* Rh3Pt13 (Amm2, no. 38), neutral Rh vacancy (next to 11 Pt and 1 Rh), 32-atom cell, Rh-rich: r²SCAN-L (remark: doubtful: it includes the strain energy of another functional's geometry) formation energy 0.5 eV
* VIr3 (P63/mmc), (0001) surface, 8.6 Å film: MS-B86bl work function 5.4 eV